Within r2SCAN, crystalline Mo$_{3}$HfC$_{4}$ deposited on a-ZrO$_{2}$, with 7 interfacial O atoms per nm² (remark: a learned potential made the glass) is found to have a work function of the parted electrode of 5.394 eV. crystalline ReTa on amorphous Al2O3 with 7 O/nm² between them was studied in r2SCAN (remark: a learned potential made the glass), where its work function of the parted electrode equals 5.422 eV and its unrelaxed work of separation equals 2.590 J/m². Within r2SCAN, Fe3Lu on amorphous ZrO2 (remark: a learned potential made the glass) is found to have a work function of the parted electrode of 3.246 eV and a unrelaxed work of separation of 3.939 J/m². Mo$_{3}$Pb deposited on a-Al$_{2}$O$_{3}$ was studied in r2SCAN (remark: a learned potential made the glass), where its work function of the parted electrode equals 4.192 eV and its unrelaxed work of separation equals 0.504 J/m².